Computed values

Crystal, System, Functional, Remark, Smallest-magnitude principal Se-77 HFCC [MHz], Intermediate-magnitude principal value of the ⁷⁷Se hyperfine tensor [MHz], ⁷⁷Se A-tensor principal component of greatest magnitude [MHz]
Si-I, "Se_Si-F_i pair, charge 0, spin 1/2, about Cs symmetry, nucleus: Se with 3 Si at 2.41 to 2.42 Å and 1 F at 2.50 Å, part of the defect, 2.42 Å from the atom with the most spin", HSE06, probably depends on the cell's size; sensitive to the k-mesh; the isotropic part lacks core polarization; in a test radical the isotropic part was over 25% off the all-electron value, 524, 524, 591